Simulation summary

With DFT-r2SCAN, we obtain for LaV2Ge2 (space group I4/mmm) a mean Bader charge on lanthanum atoms of 1.46 e, a mean Bader charge on vanadium atoms of 0.70 e and a mean Bader charge on germanium atoms of -1.43 e.
Calculations on C₁₆H₁₂FeN₈ (space group C2/c) with r2SCAN+rVV10 yield a mean Bader charge on iron atoms of 1.39 e, a mean Bader charge on carbon atoms of 0.56 e, a mean Bader charge on nitrogen atoms of -1.39 e and a mean Bader charge on hydrogen atoms of 0.07 e.
Calculations on C₁₈H₂₄I₂ (space group P-1) with r2SCAN+rVV10 yield a mean Bader charge on carbon atoms of 0.00 e, a mean Bader charge on hydrogen atoms of 0.01 e and a mean Bader charge on iodine atoms of -0.11 e.
With DFT-r2SCAN, we obtain for Na₂Cr₂AsSe₆ (space group C2/m) a mean Bader charge on sodium atoms of 0.86 e, a mean Bader charge on chromium atoms of 1.28 e, a mean Bader charge on arsenic atoms of 0.72 e and a mean Bader charge on selenium atoms of -0.83 e.
Calculations on sodium platinum oxide (Na₃PtO₄) (space group P2/c) with DFT-r2SCAN yield a mean Bader charge on sodium atoms of 0.87 e, a mean Bader charge on platinum atoms of 1.71 e and a mean Bader charge on oxygen atoms of -1.08 e.
With DFT-r2SCAN, we obtain for Sr₁₁(CN₂)₂N₆ (space group P4₂/mnm) a mean Bader charge on strontium atoms of 1.41 e, a mean Bader charge on carbon atoms of 1.58 e and a mean Bader charge on nitrogen atoms of -1.86 e.
With DFT-r2SCAN, we obtain for Hf₃NiPd₂GaAl₂ (space group Amm2) a mean Bader charge on hafnium atoms of 1.64 e, a mean Bader charge on nickel atoms of -2.39 e, a mean Bader charge on palladium atoms of -2.26 e, a mean Bader charge on gallium atoms of -0.34 e and a mean Bader charge on aluminum atoms of 1.17 e.
With DFT-r2SCAN, we obtain for SrAuIn6 (space group P4/mmm) a mean Bader charge on strontium atoms of 1.41 e, a mean Bader charge on gold atoms of -1.07 e and a mean Bader charge on indium atoms of -0.06 e.
Calculations on bismuth aluminum oxide (Bi₃Al₅O₁₂) (space group Ia-3d) with DFT-r2SCAN yield a mean Bader charge on bismuth atoms of 1.99 e, a mean Bader charge on aluminum atoms of 2.57 e and a mean Bader charge on oxygen atoms of -1.57 e.
Calculations on lanthanum rhodium copper silicide (La₂Rh₃CuSi₄) (space group P-4m2) with DFT-r2SCAN yield a mean Bader charge on lanthanum atoms of 1.57 e, a mean Bader charge on rhodium atoms of -1.24 e, a mean Bader charge on copper atoms of -0.22 e and a mean Bader charge on silicon atoms of 0.20 e.
Calculations on C₇H₆O₅ (space group P2₁/c) with r2SCAN+rVV10 yield a mean Bader charge on carbon atoms of 0.48 e, a mean Bader charge on hydrogen atoms of 0.46 e and a mean Bader charge on oxygen atoms of -1.23 e.
Calculations on CsAg2BrCl2 (space group P21/m) with r2SCAN+rVV10 yield a mean Bader charge on cesium atoms of 0.87 e, a mean Bader charge on silver atoms of 0.47 e, a mean Bader charge on bromine atoms of -0.49 e and a mean Bader charge on chlorine atoms of -0.66 e.
Calculations on C₁₄H₁₈N₄O₄ (space group P2₁/c) with r2SCAN+rVV10 yield a mean Bader charge on carbon atoms of 0.44 e, a mean Bader charge on hydrogen atoms of 0.22 e, a mean Bader charge on oxygen atoms of -1.29 e and a mean Bader charge on nitrogen atoms of -1.25 e.
Calculations on Ra₂MgTeO₆ (space group Fm-3m) with DFT-r2SCAN yield a mean Bader charge on radium atoms of 1.62 e, a mean Bader charge on magnesium atoms of 1.78 e, a mean Bader charge on tellurium atoms of 3.35 e and a mean Bader charge on oxygen atoms of -1.40 e.
Calculations on Fr₂NaSbBr₆ (space group Fm-3m) with r2SCAN+rVV10 yield a mean Bader charge on francium atoms of 0.87 e, a mean Bader charge on sodium atoms of 0.87 e, a mean Bader charge on antimony atoms of 1.47 e and a mean Bader charge on bromine atoms of -0.68 e.
With r2SCAN+rVV10, we obtain for Ca₂SiSe₄ (space group Pnma) a mean Bader charge on calcium atoms of 1.52 e, a mean Bader charge on silicon atoms of 2.27 e and a mean Bader charge on selenium atoms of -1.32 e.
With DFT-r2SCAN, we obtain for rubidium hafnium fluoride (Rb₅Hf₂F₁₃) (space group C2/m) a mean Bader charge on rubidium atoms of 0.92 e, a mean Bader charge on hafnium atoms of 2.91 e and a mean Bader charge on fluorine atoms of -0.80 e.
With DFT-r2SCAN, we obtain for lanthanum iridium gallium germanide (La₂Ir₃GaGe₄) (space group P-4m2) a mean Bader charge on lanthanum atoms of 1.60 e, a mean Bader charge on iridium atoms of -1.23 e, a mean Bader charge on gallium atoms of 0.15 e and a mean Bader charge on germanium atoms of 0.08 e.
Calculations on LaScAgGa (space group F-43m) with DFT-r2SCAN yield a mean Bader charge on lanthanum atoms of 1.30 e, a mean Bader charge on scandium atoms of 1.45 e, a mean Bader charge on silver atoms of -1.20 e and a mean Bader charge on gallium atoms of -1.54 e.
With DFT-r2SCAN, we obtain for nickel rhodium boride (NiRhB) (space group C2/m) a mean Bader charge on nickel atoms of 0.10 e, a mean Bader charge on rhodium atoms of -0.10 e and a mean Bader charge on boron atoms of 0.01 e.
Calculations on Os2OBr8 (space group C2/m) with r2SCAN+rVV10 yield a mean Bader charge on osmium atoms of 1.46 e, a mean Bader charge on oxygen atoms of -0.83 e and a mean Bader charge on bromine atoms of -0.26 e.
Calculations on the Cu-Zn compound Cu₂Zn (space group Cmmm) with DFT-r2SCAN yield a mean Bader charge on copper atoms of -0.10 e and a mean Bader charge on zinc atoms of 0.19 e.
With DFT-r2SCAN, we obtain for titanium gallium carbide (Ti₃GaC) (space group P2/m) a mean Bader charge on titanium atoms of 1.19 e, a mean Bader charge on gallium atoms of -1.32 e and a mean Bader charge on carbon atoms of -2.23 e.
With DFT-r2SCAN, we obtain for palladium chromium selenide (Pd₂CrSe₄) (space group P4₁22) a mean Bader charge on palladium atoms of 0.23 e, a mean Bader charge on chromium atoms of 1.21 e and a mean Bader charge on selenium atoms of -0.42 e.